DFT-LDA predicts that the (001) facet of orthorhombic Cu₂Co₃ [Immm, #71] (d_slab = 12.1 Å) has a vacuum work function of 4.58 eV.